Task: estimate the PBE0-D3(BJ) on r2SCAN+rVV10 geometries result for one Ne atom in amorphous HfSiO4 (at one cell's lowest site, centred 2.74 Å from the nearest atom of the undisturbed glass, closest contact Ne to O 2.75 Å) (remark: not checked against measurements; a learned potential made the glass).
Answer: insertion energy (from the gas phase, negative when bound) -0.04 eV

Task: estimate the rev-vdW-DF2 result for substitutional O at the Ti site 5.1 Å below the Si/Ti-terminated Ti₅Si₃(0001) surface (O relaxes off the site) (remark: this method missed its lab check on pure metals; metastable, as the impurity lies lower away from the site).
Answer: formation energy of substitutional O on the Ti site relative to H₂O(g) − H₂(g) and Ti(s) 0.05 eV

Task: estimate the GGA-PBEsol result for the wurtzite polymorph of AlN ((0001) film at -3% biaxial strain) (remark: the same calculation in r2SCAN+rVV10 missed its lab check).
Answer: thickness-extensional coupling factor squared, k_t² 3.1 %

Q: What does GGA-PBEsol give for Nb3Ru5B2 (space group P4/mbm) (r2SCAN structure)?
A: The v_F (Fermi-surface average) is 4.46 ×10⁵ m/s.